Calculated properties

1. monoclinic zirconium oxide (P2₁/c), C–Mg defect pair (C_{O}–Mg_{Zr}), spin-1 defect with charge 0, at the oxygen site surrounded by 3 zirconium atoms at an average of 2.09 Å, symmetry close to C1: HSE06 (remark: such values missed their lab check; not corrected for spin contamination; values under 150 MHz may be the supercell's) spin-spin dipolar zero-field splitting parameter D 15988 MHz, unsigned ZFS E value (electron spin dipolar term only) 128 MHz
2. 4H-SiC (P63mc), Ca on Si's site, 4H polytype, charge +1, spin 3/2, on the quasi-cubic site of Si, about Cs symmetry: r2SCAN on HSE06 geometries (remark: such values missed their lab check; a state with opposed spins is lower; the ground state is unsure; not corrected for spin contamination; values under 150 MHz may be the supercell's; D's sign means little) spin-spin dipolar zero-field splitting parameter D -293 MHz, unsigned ZFS E value (electron spin dipolar term only) 90 MHz
3. zirconium(IV) silicate (I4₁/amd), N–Y defect pair (N_{O}–Y_{Zr}), defect charge 0, total spin 1, approximate point group Cs: DD-PBE0 on HSE06 geometries (remark: such values missed their lab check; not corrected for spin contamination; values under 150 MHz may be the supercell's) spin-spin dipolar zero-field splitting parameter D 45987 MHz, unsigned ZFS E value (electron spin dipolar term only) 36 MHz